* BeCd5Se6 (space group P3m1): HSE06 hybrid DFT electron band mass 0.13 mₑ